{"formula": "amorphous Al₂O₃ with 7.2 OH/nm²", "case": "RuO4 adsorbed, A = 1.11 nm² per cell", "xc": "r2SCAN+rVV10", "remark": "includes a surface proton's move; one patch of a glass that a learned potential made; the slab has a lower form", "shortest distance from the molecule's Ru to the surface's O [Å]": 2.49, "net Bader charge of the adsorbed molecule [e]": -0.13}
{"formula": "methylated amorphous SiO2 (a model of SiOCH), with 2.8 Si-CH3 and 1.4 OH per nm²", "case": "RuO4 adsorbed on a full inhibitor layer of butyl(dimethylamino)dimethylsilane (bound by SiMe2(nBu)(NMe2) + H* → SiC6H15* + C2H7N; 0.7 per nm²), 1.45 nm² cell", "xc": "r2SCAN+rVV10", "remark": "one patch of a glass that a learned potential made; the slab may have a lower form", "shortest distance from the molecule's Ru to the surface's O [Å]": 3.21, "height of the precursor's Ru above the undisturbed layer's top heavy atom [Å]": -1.6, "net Bader charge of the adsorbed molecule [e]": -0.04}